bismuthinite (bismuth trisulfide) (Pnma, orthorhombic) by optB86b-vdW => bulk modulus B0 38 GPa [lab value: bulk modulus 36.6 GPa]